Computed values

With HSE06@PBE, we obtain for trigonal HfSiC₂ (space group P3m1) a theoretical E_g of 1.3 eV. Calculations on B2 TiRu (space group Pm-3m) (+0.8% biaxial strain in the (110) plane) with DFT (PBE) yield an electronic density of states near the Fermi level (within about 0.2 eV) of 0.275 states/eV per atom, a ⟨v_F⟩ of 6.257 10⁵ m/s, an energy relative to the unstrained structure of 1.996 meV per atom and a mean in-plane stress σ_∥ (positive = tensile) of 2.730 GPa. With LAK, we obtain for orthorhombic Sr₂Zr₂O₃Te₃ (space group Pmmm) a theoretical E_g (direct) of 0.335 eV. Calculations on tetragonal IrCuNiAl₃ (space group P4mm) with DFT (PBEsol) yield an E_f of -0.6 eV/atom. Calculations on TaWRh3Co3 (space group P-4m2) with r2SCAN meta-GGA yield a magnetization M of 0.3 μB per atom. With DFT-LDA, we obtain for monoclinic Ge₃C (space group C2/m) (+2% isotropic strain within the (010) plane) a theoretical E_g of 0.0 eV. Experiment gives unstrained SnS2 (2H, P-3m1) a band gap of 2.2 eV (indirect). With HSEsol, we obtain for cubic tin disulfide (SnS₂) (space group Fd-3m) (-1% strain applied along the [110] axis) a theoretical E_g of 1.9 eV. With PET-OMAD-S (machine-learned potential), we obtain for tetragonal V₆Cu₂CO (space group P4/mmm) (ε_biax = +3% in the (001) plane, all other strains zero) an energy relative to the unstrained structure of 29.14 meV per atom and a mean in-plane stress σ_∥ (positive = tensile) of 12.47 GPa. With PW91, we obtain for rhombohedral Sc₃LaO₆ (space group R3) (remark: doubtful) a hole effective mass m_h* harmonically averaged over directions of 2.256 m_0. Calculations on trigonal CdHgTe₂ (space group P3m1) (+1% isotropic strain within the (0001) plane) with PET-MAD-S 1.6+D3(BJ) (machine-learned potential) yield a V/N of 35 Å³/atom. With GW (G0W0 from PBE), we obtain for rhombohedral zinc metasilicate (ZnSiO₃) (space group R32) a theoretical E_g (direct) of 5.988 eV. With DFT (PBEsol), we obtain for orthorhombic SnGeO₄ (space group Pmn2₁) (-2% strain applied along the [100] axis) a V/N of 11 Å³/atom.